According to r2SCAN+rVV10, the etch step (*CH2)SiF2(CH3) + HCl(g) → *CH3 + SiClF2(CH3)(g) (HCl breaking the last Si-C back bond) on α-cristobalite SiO2(101) with 4.9 single silanols per nm² (1.63 nm² cell) has a d(C–H) of the new bond in the product of 1.09 Å.
At the r2SCAN+rVV10 level, the etch step (*C)3SiF + H(g) → Si-H-C, with the radical bridging the two atoms whose bond has parted (H• breaking the Si-C back bond, from the C side) on 4H-SiC(0001):F (1 F per top Si) (0.98 nm² cell) (remark: on the hexagonally stacked one of this polytype's two terraces) shows a d(C–H) of the new bond in the product of 1.22 Å.